Calculated properties

Task: estimate the r2SCAN + spin-orbit coupling result for C<sub>16</sub>H<sub>9</sub>NO<sub>6</sub> (Pc, no. 7).
Answer: r2SCAN+SOC band gap 1.81 eV

Q: What does r2SCAN give for Na3FeSe3 (P21/c)?
A: The second-order elastic constant C<sub>46</sub> is -3.2 GPa.

Task: estimate the r2SCAN result for intermetallic PdAuAl (P-1, no. 2).
Answer: average atomic basin volume of palladium from Bader analysis 18.9 Å^3, average atomic basin volume of gold from Bader analysis 21.1 Å^3 and average atomic basin volume of aluminum from Bader analysis 6.5 Å^3

Task: estimate the r2SCAN result for HfVCr4 (F-43m).
Answer: Hf 5d partial density of states at the Fermi level per eV per Hf atom 0.25, V 3d partial density of states at the Fermi level per eV per V atom 0.57 and Cr 3d partial density of states at the Fermi level per eV per Cr atom 0.58

Task: estimate the r2SCAN result for Pd2AuZn (P4/mmm).
Answer: bulk modulus 163 GPa

Q: What does r2SCAN give for Zn<sub>3</sub>ScGaO<sub>6</sub> (zinc scandium gallium oxide) (R3m, no. 160)?
A: The in-plane electron effective mass m*<sub>ab</sub> is 0.31 m₀ and the effective mass of electrons along the crystallographic c axis is 0.41 m₀.

Q: What does r2SCAN+rVV10 give for TlCuRuCl6 (P21)?
A: The m<sub>e</sub>* (2° from [101]) is 8.6 m₀, the electron m* (∥ b) is 13 m₀ and the m<sub>e</sub>* (2° from [10−1]) is 45 m₀.

Task: estimate the r2SCAN result for Rh<sub>6</sub>ScSiAs<sub>3</sub> (P-6m2, no. 187).
Answer: Sc 3d partial density of states at the Fermi level per eV per Sc atom 0.49, Rh 4d partial density of states at the Fermi level per eV per Rh atom 0.62, Si 3p partial density of states at the Fermi level per eV per Si atom 0.18, As 4s partial density of states at the Fermi level per eV per As atom 0.036 and As 4p partial density of states at the Fermi level per eV per As atom 0.26

Task: estimate the r2SCAN+rVV10 result for C<sub>10</sub>H<sub>22</sub>Br<sub>2</sub>N<sub>2</sub> (C2/c, no. 15).
Answer: second-order elastic constant C<sub>46</sub> 2.0 GPa

Task: estimate the r2SCAN+rVV10 shifted to the HSE06 gap result for Cs4CdBi2 (R-3m).
Answer: long-wavelength refractive index 2.49, high-frequency dielectric constant ε<sub>∞</sub> 6.19, real part of the complex refractive index at 589 nm 3.62, long-wavelength Δn 0.557, birefringence (λ = 589 nm) 2.078 and threshold energy for direct absorption of 1 per micrometer 1.71 eV

Q: What does r2SCAN+rVV10 give for CsCuAuBr<sub>6</sub> (cesium copper gold bromide) (P1, no. 1)?
A: The magnitude of the Cu spin magnetic moment with spin-orbit coupling is 0.48 μB and the net spin magnetic moment including spin–orbit interaction is 0.99 μB per formula unit.

Task: estimate the r2SCAN+rVV10 result for Cs<sub>2</sub>TlI<sub>3</sub> (cesium thallium iodide) (Immm, no. 71).
Answer: b-axis hole effective mass 0.59 m₀ and hole effective mass along a 8.1 m₀

Task: estimate the r2SCAN+rVV10 result for the 121Sb Mössbauer spectrum of SbPO4 (P21/m).
Answer: Sb isomer shift δ (vs. InSb) -6.80 mm/s, signed quadrupole coupling constant (QCC) of Sb 15.24 mm/s, electric field gradient V<sub>zz</sub> at Sb -34.8 ×10²¹ V/m² and EFG asymmetry (Sb) 0.01

Q: What does r2SCAN shifted to the HSE06 gap give for MnPuO<sub>6</sub>H<sub>2</sub> (Cm, no. 8)?
A: The theoretical optical absorption onset relative to E<sub>g</sub> is 0.16 eV, the threshold energy for direct absorption of 10 per micrometer is 2.64 eV, the direct absorption coefficient at 589 nm is 4.2 per μm and the theoretical maximum power conversion efficiency of a 0.5 μm thick solar cell from direct absorption is 21.8 %.

Q: What does r2SCAN give for intermetallic La<sub>7</sub>RhPt<sub>4</sub> (Cm, no. 8)?
A: The ω<sub>p</sub> is 2.32 eV, the RMS Fermi velocity is 2.96 ×10⁵ m/s, the figure of merit ρ<sub>0λ</sub> is 28.7 ×10⁻¹⁶ Ω m², the plasma frequency along the direction where it is lowest is 2.12 eV, the ω<sub>p</sub>,max is 2.55 eV and the ρλ product along the best axis is 24.7 ×10⁻¹⁶ Ω m².

Q: What does r2SCAN give for Nb2VIr9 (P4/mmm)?
A: The unscreened plasma energy of the conduction electrons is 5.21 eV, the lowest bare plasma energy over all polarisations is 4.87 eV, the absorptance averaged over the solar spectrum in the opaque limit is 36 %, the luminous transmittance of a 10 nm thick film is 9 %, the hyperbolic bandwidth is 0.00 eV and the absorptive part ε<sub>2</sub> of the interband dielectric function averaged from 800 to 2500 nm is 40.

Q: What does r2SCAN give for AgGa<sub>2</sub>O<sub>6</sub>As (C2/c, no. 15)?
A: The 4s-projected electron count per As site in the occupied bands is 0.5, the occupied As 4s band centre relative to the VBM is -9.87 eV, the 4p-projected electron count per As site in the occupied bands is 1.2, the occupied As 4p band centre relative to the VBM is -5.99 eV, the 2p-projected electron count per O site in the occupied bands is 5.0 and the occupied O 2p band centre relative to the VBM is -3.36 eV.

Q: What does r2SCAN give for MgZrS<sub>3</sub> (magnesium zirconium sulfide) (P2<sub>1</sub>/m, no. 11)?
A: The E<sub>form</sub> is -1.70 eV per atom.

Task: estimate the r2SCAN result for ReRb<sub>3</sub>Br<sub>2</sub>F<sub>6</sub> (C2/m, no. 12).
Answer: magnetic moment per atom 0.17 Bohr magnetons per atom

Task: estimate the r2SCAN+rVV10 result for WMo<sub>2</sub>Se<sub>6</sub> (tungsten molybdenum selenide) (P-6m2, no. 187).
Answer: average atomic basin volume of tungsten from Bader analysis 14.2 Å^3, average atomic basin volume of molybdenum from Bader analysis 13.8 Å^3 and average atomic basin volume of selenium from Bader analysis 25.0 Å^3

Q: What does r2SCAN+U+rVV10 give for ZnMnCl<sub>4</sub> (zinc manganese chloride) (P2/m, no. 10)?
A: The average partial charge on zinc by Bader partitioning is 1.22 e, the average partial charge on manganese by Bader partitioning is 1.45 e and the average partial charge on chlorine by Bader partitioning is -0.67 e.

Task: estimate the r2SCAN result for Hf4RuZn3 (P4/mmm).
Answer: V/N 17.4 Å^3/atom

Q: What does r2SCAN give for intermetallic Sc<sub>4</sub>Mg<sub>3</sub>Ni (P4/mmm, no. 123)?
A: The L* is 77, the colour parameter a* is 1, the b* is 3 and the C* value in CIELAB color space is 4.

Q: What does r2SCAN give for intermetallic ZrZn<sub>2</sub>Ga (P4/mmm, no. 123)?
A: The bulk modulus is 112 GPa.